A neutral Hf-on-Al antisite in Hf4AlGe7 (C2) (supercell of 48 atoms) was studied in r2SCAN, where its density of electronic states g(E) within roughly 0.4 eV on either side of the Fermi level equals 0.262 states/eV per atom.

Sr3CaPt2Cu2Al8 (Cm) was studied in r2SCAN, where its density of electronic states g(E) within roughly 0.4 eV on either side of the Fermi level equals 0.400 states/eV per atom and its Sr2PtCuAl4–Ca2PtCuAl4 mixing energy (Amm2 endmembers as reference) equals 6.645 meV atom⁻¹.

B2 NiAl (Pm-3m) was studied in HISS, where its density of electronic states g(E) within roughly 0.4 eV on either side of the Fermi level equals 0.295 states/eV per atom.

Within r2SCAN+SOC, Ge on the vanadium site in A15 V3Au (site fraction 1/24) is found to have a density of electronic states g(E) within roughly 0.4 eV on either side of the Fermi level of 1.216 states/eV per atom.

Within HSE06, neutral C in an interstitial position in Zr2TiN (Immm) (supercell of 36 atoms) is found to have a density of electronic states g(E) within roughly 0.4 eV on either side of the Fermi level of 0.418 states/eV per atom.

A neutral Pd vacancy (site 3 of 4) in FePd9Sn2 (P4/mmm) (24-atom cell) was studied in PBEsol, where its density of electronic states g(E) within roughly 0.4 eV on either side of the Fermi level equals 0.665 states/eV per atom, its spin polarization near the Fermi level equals -17.57 %, its total spin moment per cell equals 8.896 μ_B and its maximum atom-resolved spin moment equals 3.390 μ_B.

YPt2B2C (I4/mmm) was studied in r2SCAN, where its density of electronic states g(E) within roughly 0.4 eV on either side of the Fermi level equals 0.304 states/eV per atom.

Within r2SCAN, Cu on the Ni site in FeNiAs (P-62m) (site fraction 1/9) (remark: not the ground state; doubtful: it relaxed to a cell whose proportions differ from the given one's by over 8%) is found to have a density of electronic states g(E) within roughly 0.4 eV on either side of the Fermi level of 0.537 states/eV per atom, a spin polarization near the Fermi level of -19.35 %, a total spin moment per cell of 25.05 μ_B and a maximum atom-resolved spin moment of 2.961 μ_B.

Within rVV10, MnPdP (P4/nmm) is found to have a density of electronic states g(E) within roughly 0.4 eV on either side of the Fermi level of 0.535 states/eV per atom, a spin polarization near the Fermi level of -40.59 % and a maximum atom-resolved spin moment of 1.861 μ_B.

Within vdW-DF-C09, a neutral Pt-on-As antisite in Pt5TlAs (P4/mmm) (28-atom cell) is found to have a density of electronic states g(E) within roughly 0.4 eV on either side of the Fermi level of 0.562 states/eV per atom.

Re on the Co site in CsCl-type CoSi (Pm-3m) (site fraction 1/16) was studied in OFR2, where its density of electronic states g(E) within roughly 0.4 eV on either side of the Fermi level equals 0.557 states/eV per atom, its spin polarization near the Fermi level equals -43.72 %, its total spin moment per cell equals 10.8 μ_B and its maximum atom-resolved spin moment equals 0.833 μ_B.

Within HSE06, a neutral Si-on-Ni antisite in La2NiCuSi4 (Amm2) (supercell of 32 atoms) is found to have a density of electronic states g(E) within roughly 0.4 eV on either side of the Fermi level of 0.225 states/eV per atom.